Computed values

Q: What does HSE06 give for Ta replacing Pb (Ta_Pb) in orthorhombic PbZrO3 (at the 4h position with 8 O nearest neighbours, average bond length 2.73 Å) (remark: this charge state isn't settled)?
A: The shortest Ta–O separation, defect charge +3 is 1.94 Å, the off-center displacement of Ta (charge state +3) is 0.48 Å, the shortest Ta–O separation, defect charge +1 is 1.93 Å, the off-center displacement of Ta (charge state +1) is 1.48 Å, the shortest Ta–O separation, defect charge -1 is 2.08 Å and the off-center displacement of Ta (charge state -1) is 0.95 Å.

Q: What does scalar-relativistic r2SCAN give for an isolated system of two neutral sodium atoms (lowest-energy electronic solution found, interaction potential in units of the bare nucleus–nucleus Coulomb energy) (remark: not checked against measurements)?
A: The screening function at r = 0.1 Å is 0.525, the screening function at r = 0.125 Å is 0.461, the screening function at r = 0.15 Å is 0.409, the screening function at r = 0.2 Å is 0.330, the screening function at r = 0.25 Å is 0.266 and the screening function at r = 0.3 Å is 0.213.

Q: What does LAK give for hexagonal Hf3Al3C5 (#194) (r2SCAN-optimized geometry)?
A: The Fermi velocity averaged over the Fermi surface is 9.13 ×10⁵ m/s.

Task: estimate the HSE06 on r2SCAN geometries result for an O atom (bonded to 1 Ga and 2 Zn at 1.83 to 1.93 Å) in amorphous Ga-Zn oxide (Ga:Zn = 1:2) (defect-free, quenched sample 1) (remark: such values missed their lab check; a learned potential made the glass).
Answer: nuclear quadrupole coupling constant C_Q of ¹⁷O 4.94 MHz

Task: estimate the BEEF-vdW on rescaled rev-vdW-DF2 geometries result for Si-doped stepped Ir(211) (one dopant atom on the Ir site 2.2 Å below the surface) (remark: the same calculation in rev-vdW-DF2 missed its lab check on pure metals).
Answer: substitution energy of Si for Ir relative to bulk Si and bulk Ir -0.78 eV and energy of segregation from the corresponding site 4.6 Å deep to this site (negative if favorable) -0.54 eV

Q: What does HSE06 give for Bi atom adsorbed on the surface of a freestanding 1T-PtS2 monolayer (remark: depends on the cell's size; a hybrid suits the metal reservoir poorly; not checked against measurements)?
A: The uncharged defect formation energy with solid bismuth as the reservoir is 1.80 eV.

Q: What does HSE06 (relaxed in HSE06) give for O vacancy in amorphous Ga–Zn–O with a cation ratio Ga:Zn of 5:1 (Fermi level at the conduction band edge, relative to ½O2) (remark: a learned potential made the glass; not checked against measurements)?
A: The sample-to-sample standard deviation of the lowest-energy-site formation energy, charge state +2 is 0.25 eV and the sample-to-sample standard deviation of the lowest-energy-site formation energy, charge state 0 is 0.18 eV.

Q: What does ωB97M(2)//PBE0-D3(BJ) give for the gas-phase reaction GeH3(CF3) → GeH2 + CHF3 (remark: not checked against measurements)?
A: The enthalpy change of the reaction at 298 K is 121.4 kJ mol⁻¹.

Task: estimate the HSE06-D3(BJ) on r2SCAN+rVV10 geometries result for one sulfur atom on defect-free free-standing hexagonal bilayer SiO2 (at its deepest site).
Answer: net spin moment 2 μ_B and calculated E_LUMO − E_HOMO at Γ (84 sheet atoms per periodic cell) 2.41 eV

Task: estimate the a collision-limit estimate on r2SCAN-D4//PBE0-D3(BJ) result for the gas-phase reaction AsH2(NMe2) → AsH2 + NMe2 (remark: not checked against measurements).
Answer: log10 of the upper limit to the high-pressure-limit rate constant (s⁻¹) at 200 °C -3.4, log10 of the upper limit to the high-pressure-limit rate constant (s⁻¹) at 300 °C 0.4 and log10 of the upper limit to the high-pressure-limit rate constant (s⁻¹) at 400 °C 3.1

Task: estimate the r2SCAN+rVV10 result for the reaction SiCl2(g) + Cl* → SiCl3* (insertion in a surface bond) at a surface Si atom on Cl-passivated Si(111) (lateral cell area of 1.15 nm²) (remark: not checked against measurements).
Answer: activation barrier relative to the adsorbed state 0.88 eV, energy of the transition state above the separated reactants 0.61 eV, barrier for the reverse reaction 1.53 eV and effective energy barrier (largest climb from any state to any later state on the path) 0.88 eV

Q: What does r2SCAN give for an O atom (bonded to 1 In and 3 Zn; 3.45 Å from the defect) at interstitial H (charge -1; as H on metal; nearest metals Zn at 1.7 Å, Zn at 1.7 Å, Zn at 2.6 Å, In at 3.0 Å and Zn at 3.1 Å) in a-InZnO (In:Zn = 1:3) (remark: such values missed their lab check; a learned potential made the glass; usually not the lowest form at this charge; includes a lasting rearrangement of the glass)?
A: The nuclear quadrupole coupling constant C_Q of ¹⁷O is -2.23 MHz and the electric-field-gradient (EFG) asymmetry η is 0.78.

Task: estimate the PBEsol result for hexagonal wurtzite GaN containing scandium on 16.7% of cation sites, arranged as whole columns along [0001] (unstrained single-domain Ga40Sc8N48 supercell) (remark: not checked against measurements).
Answer: piezoelectric coefficient e33 1.17 C/m², piezoelectric coefficient e31 -0.47 C/m², piezoelectric coefficient e15 -0.28 C/m² and effective piezoelectric stress coefficient e31,f of a clamped film -0.89 C/m²

Task: estimate the scalar-relativistic MP2 result for an isolated pair of neutral Sc and Kr atoms (lowest electronic state found, head-on collision, by centre-of-mass energy) (remark: not checked against measurements).
Answer: minimum internuclear distance at a collision energy of 1000 eV 0.549 Å

Q: What does scalar-relativistic r2SCAN give for a pair of neutral O and Nb atoms in vacuum (energetically lowest electronic state obtained)?
A: The ε_HOMO(R = 1 Å) is -3.29 eV, the ε_HOMO(R = 1.1 Å) is -3.57 eV, the ε_HOMO(R = 1.2 Å) is -3.58 eV, the ε_HOMO(R = 1.3 Å) is -3.69 eV and the ε_HOMO(R = 1.4 Å) is -3.88 eV.

Task: estimate the CCSD(T)//ωB97X-D3(BJ) result for the gas-phase dissociative ionization e⁻ + SeMe(SH) → SeMe⁺ + SH + 2 e⁻ (remark: not checked against measurements).
Answer: thermodynamic threshold (T = 0 K) 11.22 eV

Q: What does r2SCAN give for t-ZrO2:Sc (P42/nmc) with 6.25% Sc on the cation sublattice and 1.56% charge-compensating V_O on the O sublattice (on a (111) polar-phase template at +2% epitaxial strain, in its own energetically favored orientation, one Zr30Sc2O63 quasirandom configuration) (remark: not checked against measurements; the tetragonal cell is distorted, and is tetragonal only on average)?
A: The shortest edge length of the pseudo-cubic unit cell is 5.120 Å, the length of the middle pseudocubic axis is 5.135 Å and the longest pseudocubic lattice parameter is 5.248 Å.

Task: estimate the ωB97M-V/C-PCM//B3LYP-D4 result for H3O⁺-promoted Si–O hydrolysis of the PSG cluster model SiF3-OPO(OH)2 in water (3 additional explicit water molecules, 1 M etchant, associative mechanism) (remark: this method missed its lab check; probably too high, as the hydronium must stay beside the bond).
Answer: ΔG‡ at 25 °C (maximum rise in G from the reactants or any prior on- or off-path minimum) 37.9 kJ mol⁻¹ and decadic logarithm of the Eyring–Polanyi rate per bond in s⁻¹ at 25 °C with etchant at 1 mol dm⁻³ 6.1

Q: What does harmonic transition-state theory on rev-vdW-DF2 give for c-[C(CC)CCH(O)CHCHCH]* + O* → c-[C(CC)CCH(O)CCHCH]* + OH* on Mo(111) (remark: this method missed its lab check on barriers)?
A: The base-10 logarithm of the per-site forward rate constant in s⁻¹ at 200 °C and unit coverages is -5.5, the base-10 logarithm of the per-site forward rate constant in s⁻¹ at 300 °C and unit coverages is -2.3, the base-10 logarithm of the per-site forward rate constant in s⁻¹ at 400 °C and unit coverages is 0.0 and the 300 °C reverse rate constant per site at unit coverages, log10(k/s⁻¹) is 5.0.

Task: estimate the r2SCAN result for an O vacancy (charge +1; the missing O was bonded to 3 Ga; nearest metals Ga at 1.9 Å, Ga at 1.9 Å, Ga at 2.1 Å, Ga at 3.5 Å and Ga at 3.6 Å) in a-In–Ga–Zn–O with cation ratio In:Ga:Zn = 1:3:2 (remark: not checked against measurements; a learned potential made the glass; this form is never the stable one in HSE06).
Answer: rms EPR linewidth ΔB_rms (whole pattern, In, Ga and H hyperfine structure) 117.8 mT, square root of the second central moment of the full EPR spectrum due to In, Ga and H hyperfine interactions without the nucleus contributing most 9.7 mT and spin participation ratio (as a fraction of a cell of about 170 atoms) 0.024

Task: estimate the harmonic transition-state theory on optB88-vdW//rev-vdW-DF2 result for the surface step [AlH2(Me-amd)]_ads → [AlH2]_ads + [Me-amd]_ads on the Ru(0001) facet (Me-amd: N,N'-dimethylacetamidinate) (remark: the same calculation in rev-vdW-DF2 missed its lab check on barriers).
Answer: log10 of the forward rate constant in s⁻¹ at 200 °C 5.1, log10 of the forward rate constant in s⁻¹ at 300 °C 6.0, log10 of the forward rate constant in s⁻¹ at 400 °C 6.6, 300 °C reverse rate constant per site at unit coverages, log10(k/s⁻¹) 10.8 and log10 of the reactive sticking coefficient at 300 °C 0.0

Task: estimate the r2SCAN+rVV10//rev-vdW-DF2 result for CH surface species on a NbSi2(10-12) slab with silicon termination (remark: the same calculation in rev-vdW-DF2 missed its lab check).
Answer: formation energy referenced to gas-phase CH4 and H2 0.79 eV

Task: estimate the harmonic transition-state theory on rev-vdW-DF2 result for the elementary step *SiH4 → *SiH3 + *H over Sc/Si-terminated ScSi(010) (lattice parameters ordered c < a < b) (remark: this method missed its lab check on barriers).
Answer: log10 of the forward rate constant in s⁻¹ at 200 °C 10.5, log10 of the forward rate constant in s⁻¹ at 300 °C 11.0, log10 of the forward rate constant in s⁻¹ at 400 °C 11.2, 300 °C reverse rate constant per site at unit coverages, log10(k/s⁻¹) 8.1 and log10 of the reactive sticking coefficient at 300 °C 0.0

Q: What does r2SCAN+rVV10 with HSE06 band edges give for As replacing W (As_W) in 2H-WS2 (remark: such peaks were too low in GaN; this method missed its lab check on levels)?
A: The PL peak position for radiative electron capture by the 0 charge state is 1.14 eV.

Task: estimate the harmonic transition-state theory on r2SCAN+rVV10//rev-vdW-DF2 result for the decomposition of surface-bound CHOH to surface-bound CH and OH on silicon-terminated Mo5Si3(110) (remark: the same calculation in rev-vdW-DF2 missed its lab check on barriers).
Answer: log10 of the forward rate constant in s⁻¹ at 200 °C 12.9, log10 of the forward rate constant in s⁻¹ at 300 °C 12.9, log10 of the forward rate constant in s⁻¹ at 400 °C 12.9 and 300 °C reverse rate constant per site at unit coverages, log10(k/s⁻¹) -1.6

Q: What does LDA on PBEsol geometries give for randomly placed Si atoms on Ni sites in Ni2Si (Pnma) (6.2 per 100 lattice sites, or 9% of the Ni sites)?
A: The g(E_F), electronic density of states per atom at the Fermi level is 0.40 states/(eV atom).

Task: estimate the optB88-vdW on rev-vdW-DF2 geometries result for an ordered monolayer of the alkyne C6H10 (R-C≡CH → RCC* + ½ H2, R = butyl) on bare Cu(111) (remark: not checked against measurements; a small difference, which magnifies errors).
Answer: differential reaction energy per molecule from 3.64 to 4.55 molecules/nm² (negative = favorable) -0.9 eV and differential reaction energy per molecule from 4.55 to 5.21 molecules/nm² (negative = favorable) -0.8 eV

Task: estimate the transition-state theory on ωB97M-V//r2SCAN+rVV10 with a CCSD(T) cluster correction result for the reaction O-InMe2* + H2O + H2O → O-InMe(OH)* + CH4 + H2O (co-reactant's ligand exchange; following O-H* + InMe3 → O-InMe2* + CH4; the grafted In is bonded to one O and one OH of the surface) on α-cristobalite SiO2(101) with single silanols (one OH per surface Si) at 4.9 per nm² (lateral cell area of 1.63 nm²) (remark: r2SCAN+rVV10 missed its lab check on barriers).
Answer: log10 k (s⁻¹) for barrier crossing from the adsorbed state, 100 °C -3.9, log10 k (s⁻¹) for barrier crossing from the adsorbed state, 200 °C -0.3, log10 k (s⁻¹) for barrier crossing from the adsorbed state, 300 °C 2.0 and log10 k (s⁻¹) for barrier crossing from the adsorbed state, 400 °C 3.6

Task: estimate the r2SCAN on r2SCAN+rVV10 geometries result for intact adsorbed imidazole on hydroxylated monoclinic HfO2(-111) surface (2.3 terminal OH/nm², 2.3 bridging OH/nm²) (areal coverage of 0.76 per square nanometer).
Answer: ΔE_vac (adsorbate-covered minus adsorbate-free surface) -1.17 eV

Task: estimate the rev-vdW-DF2//r2SCAN+rVV10 result for the reaction H* + H* → H2(g) (recombinative desorption) at two neighbouring atoms of a step's edge (Si-H and Ge-H) on H-covered Si(001)-2×1 with unrebonded SB steps (4.73 nm² cell) (remark: r2SCAN+rVV10 missed its lab check on barriers; a spin crossing wasn't calculated; a state with two lone dangling bonds may have a lower, spin-polarized form).
Answer: forward activation energy 1.89 eV and E_b,rev referenced to the adsorbed products 0.03 eV

Task: estimate the PBEsol result for anatase TiO2 with 1 Ga for Ti and 1 Sb for Ti in 8 formula units (lowest arrangement found, stress-free, space group P-42m, the ideal anatase cell's axes a ≤ b) (remark: the same calculation in PBEsol on the r2SCAN+rVV10 structure missed its lab check).
Answer: clamped-ion permittivity ε_∞,a 6.11, high-frequency dielectric constant along b 6.11 and clamped-ion dielectric constant in the c direction 5.70

Q: What does PBEsol ΔSCF on r2SCAN+rVV10 geometries give for an N atom (in C6H18N3Zr; bonded to 2 C and Zr; accepting an H bond from N; one of 3 alike) of the adsorbed product of the step N-H* + Zr(NMe2)4 → N-Zr(NMe2)3* + HNMe2 on β-Si3N4(0001) (6.0 NH2/nm², 6.0 NH/nm²) (areal coverage of 0.67 per square nanometer) (remark: its lab check passed, but had no case like this; the product may have lower forms)?
A: The N 1s BE (vs. E_vac of the adsorbate-free surface, one-point calibration to experiment) is 401.39 eV and the N 1s binding energy shift relative to the substrate peak is 0.84 eV.